SrCaAuAsO6 (Cm)
functional: HSE06
mixing enthalpy with respect to C2/m Sr₂AuAsO₆ and C2/m Ca₂AuAsO₆: 9.236 meV/atom